1. KHfF5 (Immm): r²SCAN nearest-neighbour bond length d(Hf–F) 1.96 Å, nearest-neighbour bond length d(K–F) 2.58 Å
2. Al$_9$BaNi$_2$ (P6/mmm, hexagonal): r²SCAN average net Bader charge per Ba atom 1.12 e, average net Bader charge per Ni atom -4.61 e, average net Bader charge per Al atom 0.90 e
3. C$_2$Ga$_2$Ti$_3$V (P3m1, trigonal): r²SCAN E$_{form}$ -0.78 eV/atom
4. Ag6TiCl12 (R-3): r2SCAN+rVV10 Ag 4d orbital occupancy per atom 9.7, centroid of the occupied Ag 4d PDOS (E$_F$ = 0) -2.67 eV, Ti 3d orbital occupancy per atom 2.4, Cl 3p orbital occupancy per atom 5.5, centroid of the occupied Cl 3p PDOS (E$_F$ = 0) -3.06 eV
5. Sc4TaIr5 (P4/mmm): r²SCAN ρ × λ (worst axis) 56.7 ×10⁻¹⁶ Ω m², degree of transport spin polarisation 13 %
6. B$_4$O$_{12}$Sc$_3$Sr (R32, rhombohedral): r²SCAN ρ × λ (worst axis) 147 ×10⁻¹⁶ Ω m², degree of transport spin polarisation -99 %
7. DySb (Fm$\bar{3}$m, cubic): r2SCAN+rVV10 lightness in the CIE L*a*b* color space 68, color coordinate a* 0.00, b* 1, C* (CIELAB color) 1
8. P$_2$S$_7$ (P2$_1$/c, monoclinic): r2SCAN+rVV10 pressure coefficient of the band gap dE_g/dP -90.4 meV/GPa, computed band gap volume deformation potential 1.10 eV, computed change in the smallest direct energy gap per unit volumetric strain 1.13 eV, bulk modulus under hydrostatic loading 12.1 GPa
9. VMo2 (Cmcm): r²SCAN average atomic basin volume of vanadium from Bader analysis 11.1 Å^3, average atomic basin volume of molybdenum from Bader analysis 16.7 Å^3
10. B$_3$O$_9$ScSr$_3$ (R$\bar{3}$, rhombohedral): r²SCAN pressure coefficient of the band gap dE_g/dP 29.9 meV/GPa, computed band gap volume deformation potential -2.60 eV, computed change in the smallest direct energy gap per unit volumetric strain -2.44 eV, bulk modulus under hydrostatic loading 87.0 GPa
11. BaMgRu2O8 (P-3): r²SCAN maximum sphere-projected spin moment 0.80 μ_B
12. CsZnNpSe3 (Cmcm): r2SCAN+rVV10 a-axis electron effective mass 0.24 m_0, electron effective mass along c 1.1 m_0, b-axis electron effective mass 2.2 m_0
13. Ba3TeS2 (P-3m1): r2SCAN+rVV10 energy spacing of the two uppermost valence bands 0.00 eV
14. Al$_5$PRu$_6$ (Immm, orthorhombic): r²SCAN nearest-neighbour bond length d(Ru–P) 2.47 Å, nearest-neighbour bond length d(Ru–Al) 2.53 Å
15. InLa$_2$Pd$_9$ (Cmmm, orthorhombic): r²SCAN lightness in the CIE L*a*b* color space 81, color coordinate a* 2, b* 3, C* (CIELAB color) 3
16. LuO$_3$Sc (P6$_3$/mmc, hexagonal): r²SCAN average atomic basin volume of lutetium from Bader analysis 12.0 Å^3, average atomic basin volume of scandium from Bader analysis 9.0 Å^3, average atomic basin volume of oxygen from Bader analysis 14.8 Å^3
17. Al$_2$MnO$_{24}$P$_6$Sb$_2$ (R$\bar{3}$, rhombohedral): r2SCAN+U Mn-site V$_{zz}$ -5.22 ×10²¹ V/m², Mn-site field-gradient asymmetry parameter 0.00, magnitude of C$_Q$(Mn) 41.7 MHz, highest NQR transition frequency for Mn 12.5 MHz, Al-site V$_{zz}$ -0.075 ×10²¹ V/m², Al-site field-gradient asymmetry parameter 0.00
18. Mg$_4$Pd$_4$Pt$_5$ (I4/m, tetragonal): r²SCAN lightness in the CIE L*a*b* color space 84, color coordinate a* 0.00, b* 4, C* (CIELAB color) 4
19. Au$_8$Sn$_3$Sr$_3$ (Pnnm, orthorhombic): r²SCAN total DOS at the Fermi energy calculated with SOC 0.30 per eV per atom
20. Br$_8$Ge$_3$Mn (R$\bar{3}$m, rhombohedral): r2SCAN+U+rVV10 m$_e$* (DOS) 0.66 m_0, electron effective density of states (Nc) at 300 K 1.3e+19 per cm³, energy offset of the next same-spin conduction band 0.25 eV, m$_h$ 2.6 m_0, density-of-states mass m$_d$* for holes 8.0 m_0, valence band effective density of states N$_v$ at 300 K 5.6e+20 per cm³
21. Ge$_2$PdSc$_3$Zn$_3$ (P$\bar{6}$2m, hexagonal): r²SCAN lightness in the CIE L*a*b* color space 75, color coordinate a* 3, b* -2, C* (CIELAB color) 4
22. Sr2H3F (Pmc21): r²SCAN hull distance 22 meV per atom, E$_{coh}$ 3.45 eV/atom, mass density 3.77 g cm⁻³
23. Sc6NbTe2 (P-62m): r²SCAN wavelength of the reflectance dip 460 nm, reflectivity at the bottom of the spectral dip 40 %
24. Pt4Cu4Au5 (I4/m): r²SCAN nearest-neighbour bond length d(Cu–Au) 2.62 Å, nearest-neighbour bond length d(Pt–Cu) 2.73 Å